First-principles data

Task: estimate the DFT (r2SCAN) result for an In atom (bonded to 6 O; 3.85 Å from the defect) at an O vacancy (charge +2; the missing O was bonded to 4 In and 1 Ga; nearest metals Ga at 2.2 Å, In at 2.2 Å, In at 2.4 Å, In at 2.5 Å and In at 2.6 Å) in amorphous In-Ga oxide (In:Ga = 3:1) (remark: such values missed their lab check, which had only other elements; a learned potential made the glass; includes a lasting rearrangement of the glass).
Answer: nuclear quadrupole interaction constant C_Q(¹¹⁵In) -281 MHz and η_Q 0.08

Q: What does LAK on r2SCAN geometries give for an In atom (bonded to 6 O; 3.83 Å from the defect) at an O vacancy (charge +2; the missing O was bonded to 2 In and 1 Zn; nearest metals In at 2.5 Å, In at 2.5 Å, Zn at 2.6 Å, Ga at 2.7 Å and Ga at 3.4 Å) in a-InGaZnO (In:Ga:Zn = 2:1:1) (remark: such values missed their lab check, which had only other elements; a learned potential made the glass)?
A: The nuclear quadrupole interaction constant C_Q(¹¹⁵In) is 127 MHz.

Task: estimate the LAK on r2SCAN geometries result for an In atom (bonded to 5 O; 2.97 Å from the defect) at an O vacancy holding two H (charge +2; as one H on metal and a hydroxyl; the missing O was bonded to 3 In; nearest metals In at 2.0 Å, In at 2.2 Å, In at 2.2 Å, Ga at 3.0 Å and Zn at 3.1 Å) in a-InGaZnO (In:Ga:Zn = 4:2:3) (remark: such values missed their lab check, which had only other elements; a learned potential made the glass).
Answer: nuclear quadrupole interaction constant C_Q(¹¹⁵In) 200 MHz

Task: estimate the DFT (r2SCAN) result for an In atom (bonded to 5 O; 2.80 Å from the defect) at interstitial H (charge -1; as H on metal; nearest metals In at 1.9 Å, In at 2.1 Å, In at 2.8 Å, In at 2.8 Å and Zn at 2.9 Å) in amorphous InGaZnO4 with a low mass density of 4.75 g cm⁻³ (remark: such values missed their lab check, which had only other elements; a learned potential made the glass; the structure isn't a minimum in HSE06; usually not the lowest form at this charge; the sign means little, as η is near 1).
Answer: nuclear quadrupole interaction constant C_Q(¹¹⁵In) 286 MHz and η_Q 0.93

Q: What does LAK on r2SCAN geometries give for an In atom (bonded to 5 O; 2.73 Å from the defect) at interstitial H (charge +1; as a hydroxyl; nearest metals Zn at 2.4 Å, In at 2.7 Å, In at 2.7 Å, Zn at 2.8 Å and In at 2.9 Å) in non-crystalline In-Zn oxide of metal composition In:Zn = 2:1 (remark: such values missed their lab check, which had only other elements; a learned potential made the glass; includes a lasting rearrangement of the glass; the sign means little, as η is near 1)?
A: The nuclear quadrupole interaction constant C_Q(¹¹⁵In) is -128 MHz.

Q: What does DFT (r2SCAN) give for an In atom (bonded to 6 O; 2.62 Å from the defect) at interstitial H (charge -1; as H on metal; nearest metals In at 1.8 Å, In at 2.6 Å, In at 2.7 Å, In at 3.0 Å and In at 3.1 Å) in amorphous In-Zn oxide (In:Zn = 5:1) (remark: such values missed their lab check, which had only other elements; a learned potential made the glass; usually not the lowest form at this charge)?
A: The nuclear quadrupole interaction constant C_Q(¹¹⁵In) is -312 MHz and the η_Q is 0.74.

Q: What does DFT (r2SCAN) give for an In atom (bonded to 5 O; 3.91 Å from the defect) at an O vacancy holding one H (charge +1; as H on metal; the missing O was bonded to 2 In and 2 Zn; nearest metals Zn at 1.9 Å, In at 2.0 Å, In at 2.2 Å, Zn at 2.4 Å and Zn at 3.0 Å) in a-InGaZnO (In:Ga:Zn = 5:1:6) (remark: such values missed their lab check, which had only other elements; a learned potential made the glass)?
A: The nuclear quadrupole interaction constant C_Q(¹¹⁵In) is -317 MHz and the η_Q is 0.58.

Q: What does LAK on r2SCAN geometries give for an In atom (bonded to 5 O at 2.02 to 2.27 Å) in a-InGaZnO (In:Ga:Zn = 3:1:2) (quenched structure 6, no defects) (remark: such values missed their lab check, which had only other elements; a learned potential made the glass)?
A: The nuclear quadrupole interaction constant C_Q(¹¹⁵In) is -326 MHz.

Task: estimate the HSE06 on r2SCAN geometries result for an In atom (bonded to 4 O and 1 H; to 5 O without the defect; 1.94 Å from the defect) at an O vacancy holding one H (charge -1; as H on metal; the missing O was bonded to 1 In and 3 Zn; nearest metals Zn at 1.9 Å, Zn at 2.0 Å, Zn at 2.1 Å, In at 2.1 Å and Zn at 3.0 Å) in non-crystalline In-Zn oxide of metal composition In:Zn = 1:3 (remark: such values missed their lab check, which had only other elements; a learned potential made the glass; it may ionize in a larger cell; metals trap two of the electrons, and in HSE06 such forms are almost never as stable as charge +1).
Answer: nuclear quadrupole interaction constant C_Q(¹¹⁵In) -136 MHz

Q: What does DFT (r2SCAN) give for an In atom (bonded to 6 O; 3.85 Å from the defect) at interstitial H (charge -1; as a hydroxyl; nearest metals In at 2.6 Å, In at 2.6 Å, In at 2.6 Å, In at 2.7 Å and In at 3.4 Å) in a-InGaZnO (In:Ga:Zn = 10:1:1) (remark: such values missed their lab check, which had only other elements; a learned potential made the glass; it may ionize in a larger cell; metals trap two of the electrons, and in HSE06 such forms are almost never as stable as charge +1)?
A: The nuclear quadrupole interaction constant C_Q(¹¹⁵In) is 142 MHz and the η_Q is 0.62.

Task: estimate the LAK on r2SCAN geometries result for an In atom (bonded to 5 O; 2.93 Å from the defect) at an O vacancy (charge 0; the missing O was bonded to 1 In, 1 Ga and 2 Zn; nearest metals Zn at 1.6 Å, Ga at 1.8 Å, Zn at 1.8 Å, In at 2.9 Å and Zn at 3.4 Å) in a-InGaZnO (In:Ga:Zn = 2:1:2) (remark: such values missed their lab check, which had only other elements; a learned potential made the glass).
Answer: nuclear quadrupole interaction constant C_Q(¹¹⁵In) 265 MHz

Task: estimate the DFT (r2SCAN) result for an In atom (bonded to 6 O; to 5 O without the defect; 3.51 Å from the defect) at an O vacancy holding two H (charge +2; as one H on metal and a hydroxyl; the missing O was bonded to 2 In, 1 Ga and 1 Zn; nearest metals Ga at 1.8 Å, In at 2.2 Å, Zn at 2.5 Å, In at 2.5 Å and In at 3.6 Å) in amorphous In-Ga-Zn oxide (In:Ga:Zn = 2:3:1) (remark: such values missed their lab check, which had only other elements; a learned potential made the glass).
Answer: nuclear quadrupole interaction constant C_Q(¹¹⁵In) 373 MHz and η_Q 0.28